First-principles data

- HgCr$_{2}$(P$_{2}$O$_{7}$)$_{2}$ in P-1: r2SCAN+U shifted to the HSE06 gap index of refraction at 20° to the a-axis for a wavelength of 589 nm 1.77, refractive index at 589 nm at 30° to the c axis 1.79, refractive index at 589 nm for light polarized at 26° to b 1.82
- C$_{16}$H$_{12}$ClFO$_{3}$S in P-1: r2SCAN+rVV10 shifted to the HSE06 gap index of refraction at 30° to the a-axis for a wavelength of 589 nm 1.70, RI at 589 nm (close to the ab-plane normal) 1.83, refractive index at 589 nm for light polarized at 45° to b 2.01
- Rb$_{3}$TiCl$_{6}$ in P-1: r2SCAN+U+rVV10 shifted to the HSE06 gap refractive index at 589 nm for light polarized at 41° to b 1.67, refractive index at 589 nm at 51° to the c axis 1.68, index of refraction at 28° to the a-axis for a wavelength of 589 nm 1.71
- SbO(SO$_{4}$) in P-1: r2SCAN shifted to the HSE06 gap index of refraction at 35° to the a-axis for a wavelength of 589 nm 1.85, refractive index at 589 nm for light polarized at 38° to b 1.89, refractive index at 589 nm at 5° to the c axis 2.31
- Cs4SeS in P4/mmm: r2SCAN+rVV10 shifted to the HSE06 gap n$_{o}$(589 nm) 1.97, refractive index along the c axis at 589 nm 1.98
- ordered TiI0.5Br0.5Cl in Pmn21: r2SCAN+U+rVV10 shifted to the HSE06 gap n (E ∥ a, λ = 589 nm) 2.08, index of refraction for b-polarized light (589 nm) 2.09, refractive index along the c axis at 589 nm 1.95
- ZnPtTeO$_{6}$ in P-31c: r2SCAN shifted to the HSE06 gap n$_{o}$(589 nm) 2.36, refractive index along the c axis at 589 nm 2.12
- cisplatin (Pt(NH$_{3}$)$_{2}$Cl$_{2}$): r2SCAN+rVV10 shifted to the HSE06 gap refractive index at 589 nm at 42° to the c axis 1.87, index of refraction at 28° to the a-axis for a wavelength of 589 nm 1.90, refractive index at 589 nm for light polarized at 14° to b 1.93
- Al$_{2}$BiSb in I-42d: r2SCAN+rVV10 shifted to the HSE06 gap n$_{o}$(589 nm) 4.43, refractive index along the c axis at 589 nm 4.45
- HgIBr in Cmc2$_{1}$: r2SCAN+rVV10 shifted to the HSE06 gap n (E ∥ a, λ = 589 nm) 2.09, index of refraction for b-polarized light (589 nm) 2.44, refractive index along the c axis at 589 nm 2.40
- gamma-Cu$_{2}$V$_{2}$O$_{7}$: r2SCAN shifted to the HSE06 gap refractive index at 589 nm for light polarized at 52° to b 2.15, refractive index at 589 nm for light polarized at 41° to b 2.27, refractive index at 589 nm at 46° to the c axis 2.35
- (NO$_{2}$)$_{2}$(S$_{3}$O$_{10}$) in Cc: r2SCAN+rVV10 shifted to the HSE06 gap refractive index along the c axis at 589 nm 1.55, index of refraction for b-polarized light (589 nm) 1.57, refractive index n at 589 nm for polarisation normal to (100) 1.81
- CsTlSiS$_{3}$ in P-1: r2SCAN+rVV10 shifted to the HSE06 gap index of refraction at 10° to the a-axis for a wavelength of 589 nm 2.22, refractive index at 589 nm for light polarized at 21° to b 2.24, refractive index at 589 nm at 24° to the c axis 2.39
- MgZn4Co6O16 in Cm: r2SCAN+U shifted to the HSE06 gap refractive index at 589 nm at 17° to the c axis 2.81, index of refraction at 17° to the a-axis for a wavelength of 589 nm 2.94, index of refraction for b-polarized light (589 nm) 3.06
- RbPO$_{3}$ in Pnma: r2SCAN shifted to the HSE06 gap n (E ∥ a, λ = 589 nm) 1.50, index of refraction for b-polarized light (589 nm) 1.53, refractive index along the c axis at 589 nm 1.52
- scottyite (BaCu$_{2}$Si$_{2}$O$_{7}$): r2SCAN shifted to the HSE06 gap n (E ∥ a, λ = 589 nm) 1.73, index of refraction for b-polarized light (589 nm) 1.78, refractive index along the c axis at 589 nm 1.87